Computed values

Ac2MnO2Se2 (#2), point defect V(O)^×, 28-atom supercell; DSH; theoretical widest gap near the Fermi level 1.649 eV; theoretical gap between filled and empty levels 1.330 eV; net spin moment of the cell 0.000 μB; largest spin moment on one atom 4.458 μB
HfNb3CN2 (#44), (010) facet, film 11.1 angstroms in thickness; DFT-LDA (remark: doubtful: it includes the strain energy of another functional's geometry); surface energy 2.14 J/m2
tetragonal WO3 (P4/ncc), Au substituting for W, 1 in 8; GGA-PBEsol (remark: doubtful); substitution energy 12.00 eV
Ta2W (#164); PET-OMat-S (machine-learned potential); formation energy -0.06 eV/atom
pyrite LiO2, (001) facet, film 7.2 angstroms in thickness; HSE; theoretical band gap 0.00 eV
SrRuO3 (#167), point defect V(Ru)^×, vs. pure elements, 30 atoms/cell; BEEF-vdW (remark: doubtful: it includes the strain energy of another functional's geometry); formation energy 2.22 eV
ScHfPt6 (#123), point defect Hf(Sc)^×, 32-atom supercell; GGA-PBEsol; density of states within about 0.4 eV of the Fermi level 0.393 states/eV per atom
YZr4N4 (#87); r²SCAN+D3(BJ)-ATM; volume 13.9 Å³/atom
Zr8Al3In (Imm2); r²SCAN; bulk modulus 107 GPa
Ta2WVS8 (#187), point defect Bi(S) (site 4 of 4), 1 of 24 replaced; HSE06+D3(BJ); density of states within about 0.4 eV of the Fermi level 0.251 states/eV per atom; spin polarisation near the Fermi level -2.06 %; largest spin moment on one atom 1.081 μB
Zr2VS4Te2 (#8), 2D slab, 2L; r²SCAN+D3(BJ); magnetic moment 0.16 μB/atom
TaNb4Fe (#12); GGA-PBEsol; density of states within about 0.4 eV of the Fermi level 0.866 states/eV per atom; spin polarisation near the Fermi level 1.26 %; shear modulus (Hill average) 59.81 GPa; Young's modulus (Hill average) 163.1 GPa; highest zone-centre vibration of the computed cell 254.1 cm⁻¹; largest spin moment on one atom 0.464 μB